[PBEsol on HSE06 geometries] wurtzite AlN in P63mc, Ru on Al's site, charge -2, spin 3/2, about C3v symmetry, nucleus: N with 4 Al at 1.88 to 1.90 Å, 3.35 Å from the atom with the most spin: isotropic part of the nitrogen-14 hyperfine tensor = 1.56 MHz, ¹⁴N anisotropic hyperfine constant b (A∥ = a + 2b) = 0.27 MHz, C_Q(¹⁴N) = -0.09 MHz, spin density integrated over the atom's Voronoi cell = 0.017 electrons
[r2SCAN on HSE06 geometries] c-boron nitride, O–vacancy complex (O_N–V_B), charge -1, spin 1/2, about Cs symmetry, nucleus: N with 3 B at 1.51 to 1.52 Å, with the most spin (remark: in a test radical the isotropic part was over 25% off the all-electron value): isotropic part of the nitrogen-14 hyperfine tensor = 63.6 MHz, ¹⁴N anisotropic hyperfine constant b (A∥ = a + 2b) = 30.8 MHz